Simulation summary

DFT (r2SCAN) predicts that Sc5SbAs4 (space group Immm) (remark: without LO-TO splitting) has a highest zone-center phonon frequency of 289 cm⁻¹. RPA@r2SCAN predicts that GaIrTaLi (space group F-43m) has a formation energy of -0.62 eV per atom. rSCAN gives ZnCuTiGe (space group Pmmm) a density of states within about 0.2 eV of the Fermi level of 0.345 states/eV per atom and a mean Fermi velocity of 5.615 10⁵ m/s. rVV10 predicts that WOF3 (space group Cmcm) (+1.6% biaxial strain in the (100) plane) has a lowest optical phonon at the zone centre (negative if imaginary) of 92.07 cm⁻¹.